Computed values

At the DFT-PBEsol level, the (10-10) facet of magnesium scandium tin oxide MgSc2SnO6 (P-3m1) (8.7 Å thick) shows a surface energy γ of 0.84 J m-2.

According to MACE-MPA-0 (machine-learned potential), the (0 0 1) facet of calcium manganese germanide CaMn4Ge6 (I-42m) (8.7 Å thick) has a surface energy γ of 1.17 J m-2.

At the SevenNet-l3i5 (machine-learned potential) level, the (11-20) facet of scandium chromium arsenide ScCrAs2 (R-3m) (7.5 Å thick) shows a surface energy γ of 0.91 J m-2.

According to DFT-r2SCAN, GaAlS2Se (0 1 0) (Cm) (5.6 Å thick) (remark: doubtful: the cells may differ in a second way, such as a distortion that only some of them made, so their differences needn't come from the stated change) has a surface energy γ of 0.53 J m-2.

According to HSEsol, the (1 0 0) facet of Zr-Mo compound ZrMo4 (I4/m) (3.6 Å thick) (remark: doubtful: it includes the strain energy of another functional's geometry) has a surface energy γ of 3.00 J m-2.

According to DFT-HSE06, the (1 0 0) facet of lanthanum tin oxide La4Sn2O (I4/mmm) (9.6 Å thick) (remark: doubtful: it includes the strain energy of another functional's geometry) has a surface energy γ of 0.85 J m-2.

At the DFT-HSE06 level, the (0 1 0) facet of titanium chromium nitride Ti5CrN6 (C2/m) (13.3 Å thick) (remark: not the ground state; doubtful: it includes the strain energy of another functional's geometry) shows a surface energy γ of 2.85 J m-2.

According to DFT-PBEsol, the (1 0 0) facet of barium magnesium tin arsenide BaMgSnAs2 (Cmc21) (6.8 Å thick) has a surface energy γ of 0.66 J m-2.

At the DFT-r2SCAN level, tantalum dioxide (0 0 1) (P21/c) (10.1 Å thick) shows a surface energy γ of 1.05 J m-2.

According to DFT-HSE06, the (1 1 0) facet of W-Ir-Zn compound W4Ir5Zn (P4/mmm) (7.8 Å thick) (remark: doubtful: it includes the strain energy of another functional's geometry) has a surface energy γ of 3.53 J m-2.

According to DFT (LDA), the (1 0 0) facet of sodium calcium bismuth hydride NaCa3Bi2H (Immm) (4.6 Å thick) (remark: doubtful: it includes the strain energy of another functional's geometry) has a surface energy γ of 0.72 J m-2.

According to r²SCAN+D3(BJ), the (0 0 1) facet of Ta-Pt compound TaPt2 (Pnma) (4.3 Å thick) has a surface energy γ of 2.59 J m-2.

At the DFT-r2SCAN level, the (010) surface of AgInSTe (Cc) (13.0 Å film) shows a surface energy γ of 0.35 J m-2.

At the DFT-HSE06 level, elemental silver (3 1 1) (Fm-3m) (7.3 Å thick) (remark: doubtful: it includes the strain energy of another functional's geometry) shows a surface energy γ of 0.91 J m-2. Measurements on Ag (Fm-3m) find a mean surface energy of 1.14 J/m² (crystal-vapor).

At the HISS level, the (100) surface of FrK2NbO4 (I-42m) (16.2 Å film) (remark: doubtful: it includes the strain energy of another functional's geometry) shows a surface energy γ of 0.34 J m-2.

According to MACE-MPA-0 (machine-learned potential), the (0 1 0) facet of Ru-Cu-Al compound Ru3CuAl8 (Immm) (8.3 Å thick) has a surface energy γ of 1.46 J m-2.

According to r²SCAN+SOC, the (1 1 0) facet of V-Rh-Pd compound V2RhPd2 (I4/mmm) (3.8 Å thick) (remark: doubtful: it includes the strain energy of another functional's geometry) has a surface energy γ of 2.27 J m-2.

At the TM level, the (1 1 0) facet of barium oxide Ba3O2 (I41md) (5.5 Å thick) (remark: doubtful: it includes the strain energy of another functional's geometry) shows a surface energy γ of 0.34 J m-2.

According to HISS, the (11-20) facet of zirconium nitride Zr3N2 (R3m) (4.8 Å thick) (remark: doubtful: it includes the strain energy of another functional's geometry) has a surface energy γ of 2.31 J m-2.

At the WC level, the (1 0 0) facet of magnesium cadmium mercury telluride Mg2Cd2HgTe5 (Imm2) (9.2 Å thick) (remark: doubtful: it includes the strain energy of another functional's geometry) shows a surface energy γ of 0.33 J m-2.

According to PET-OMAD-S (machine-learned potential), the (0001) facet of La-Pd-Zn compound La2Pd6Zn (P-3m1) (11.7 Å thick) has a surface energy γ of 0.87 J m-2.

According to DFT-PBEsol, the (1 0 1) facet of Mg-Au-In compound Mg3Au2In (P4/mmm) (12.5 Å thick) has a surface energy γ of 1.00 J m-2.

At the PBEsol+D3(BJ) level, the (0001) surface of α-quartz SiO2 (P3221) (5.5 Å film) (remark: doubtful: it includes the strain energy of another functional's geometry) shows a surface energy γ of 2.51 J m-2. Experiment gives SiO2 (quartz, P3121) a mean surface energy of 0.78 J/m² (powder).

At the DFT-PBEsol level, TiNbCN (1 1 0) (I41md) (4.6 Å thick) shows a surface energy γ of 3.32 J m-2.

According to MACE-MPA-0 (machine-learned potential), the (1 1 0) facet of Sc-Ni-Ga compound Sc3Ni2Ga (P4/mmm) (4.5 Å thick) has a surface energy γ of 1.10 J m-2.

According to DFT-PBEsol, the (1 1 0) facet of Ca-Au-Ga compound CaAuGa (C2/m) (7.8 Å thick) has a surface energy γ of 1.27 J m-2.

At the PET-OMat-S (machine-learned potential) level, the (1 0 1) facet of Nb-Au-Zn compound NbAu2Zn3 (P4/mmm) (11.1 Å thick) shows a surface energy γ of 1.15 J m-2.

At the DFT-r2SCAN level, the (0 0 1) facet of niobium chromium nitride Nb4CrN5 (I4/m) (4.3 Å thick) shows a surface energy γ of 1.27 J m-2.

According to r²SCAN+rVV10, the (1 0 0) facet of Mg-Hf-Ni compound MgHf2Ni2 (P4/mbm) (3.6 Å thick) has a surface energy γ of 2.22 J m-2.

According to DFT-r2SCAN, NaCl-type thorium monocarbide (0 0 1) (13.2 Å thick) has a surface energy γ of 0.91 J m-2.

At the HISS level, ZnAlPS (11-20) (R3m) (17.2 Å thick) (remark: doubtful: it includes the strain energy of another functional's geometry) shows a surface energy γ of 0.81 J m-2.

According to DFT-r2SCAN, the (1 1 0) facet of Pt-Hg compound PtHg (P4/mmm) (16.8 Å thick) has a surface energy γ of 0.95 J m-2.